Br3 In1 (space group R-3) was studied in r2SCAN+rVV10, where its electron band mass equals 0.43 m0.

Within r2SCAN, F6 Fr2 In1 K1 (space group Fm-3m) is found to have an electron band mass of 0.47 m0.

Ag1 Cu1 S3 Zr1 (space group Pnma) was studied in r2SCAN, where its electron band mass equals 0.76 m0.

BaCo3O6 (space group C2/m) was studied in r2SCAN+U, where its electron band mass equals 40.00 m0.

Ca3 N4 U1 (space group P2/c) was studied in r2SCAN, where its electron band mass equals 4.20 m0.

Within r2SCAN+U+rVV10, Br2 H6 N2 Ni1 (space group C2/m) is found to have an electron band mass of 3.70 m0.

C15H13NO4 (space group P-1) was studied in r2SCAN+rVV10, where its electron band mass equals 5.10 m0.

Ac1 Cs1 O3 Pt1 (space group C2/m) was studied in r2SCAN, where its electron band mass equals 0.40 m0.

Within r2SCAN+U, Lu2Mn2O7 (space group Fd-3m) is found to have an electron band mass of 1.00 m0.

Within r2SCAN+rVV10, C20H32MnN6O12 (space group P-1) is found to have an electron band mass of 18.00 m0.

Nd2 O5 S2 Zr2 (space group I4/mmm) was studied in r2SCAN, where its electron band mass equals 0.61 m0.

Within r2SCAN+rVV10, BaTe3S6 (space group Cmc21) is found to have an electron band mass of 0.58 m0.

Within r2SCAN, O12 Sc4 Zr3 (space group P-1) is found to have an electron band mass of 5.40 m0.

Ag3 F12 Na4 Pb1 (space group Im-3) was studied in r2SCAN, where its electron band mass equals 39.00 m0.

Rb2NaMn3F12 (space group P-1) was studied in r2SCAN+U, where its electron band mass equals 19.00 m0.

Within r2SCAN, Cu1 O4 Ra2 Sc1 (space group P4/mmm) is found to have an electron band mass of 2.00 m0.